First-principles data

PBEsol predicts that the (112) surface of Na9O3(PO4) (P-4m2) (remark: perhaps lowered by a distortion) has a surface energy per unit area of 0.03 J/m^2.
r2SCAN+rVV10 predicts that BSe(11$\bar{2}$0) surface (R3m, rhombohedral) has a surface energy per unit area of 1.22 J/m^2.
r2SCAN+rVV10 predicts that intermetallic PtTlPb(100) surface (P4/mbm, tetragonal) has a surface energy per unit area of 0.62 J/m^2.
r2SCAN gives the (100) surface of CuHg (P4/nmm) a surface energy per unit area of 0.62 J/m^2.
r2SCAN predicts that Cl$_{8}$F$_{4}$H$_{12}$N$_{3}$RbSn$_{4}$(010) surface (P1, triclinic) has a surface energy per unit area of 0.13 J/m^2.
r2SCAN predicts that CeO$_{48}$Sn$_{16}$TcZr$_{6}$(11$\bar{2}$0) surface (P$\bar{3}$1m, trigonal) has a surface energy per unit area of 1.35 J/m^2.
r2SCAN predicts that AlOs$_{2}$Re$_{2}$V$_{3}$W$_{2}$(118) surface (I4/mmm, tetragonal) has a surface energy per unit area of 3.39 J/m^2.
r2SCAN gives intermetallic V$_{3}$Ni$_{10}$Ga(11$\bar{2}$) surface (C2/m, monoclinic) a surface energy per unit area of 2.19 J/m^2.